{"compound": "a-InGaZnO₄ model prepared by cooling at 270 K/ps", "system": "In atom (bonded to 6 O; 2.18 Å from the defect) at an O vacancy (charge +2; the missing O was bonded to 1 In and 2 Ga; nearest metals Ga at 2.1 Å, In at 2.2 Å, Ga at 2.4 Å, Zn at 3.0 Å and Ga at 3.0 Å)", "method": "r²SCAN", "remark": "not checked against measurements; a learned potential made the glass; includes a lasting rearrangement of the glass; without the cell's charged background, about 0.2 eV higher per unit of positive charge; with the core hole its sign may differ", "In 1s XPS binding energy shift (initial-state approximation) referenced to the mean of all In sites in the defect-free film [eV]": 0.14, "defect-induced initial-state shift in the In 1s binding energy of the same atom [eV]": -0.06}